Computed values

DFT (r2SCAN) predicts that K2OsO2Br2Cl2 in Fmmm, orthorhombic (remark: doubtful: the cell and its end members may not have kept one structure) has a ΔH_mix relative to K2OsO2Cl4 (I4/mmm) and K2OsO2Br4 (I4/mmm) of 1.514 meV/atom.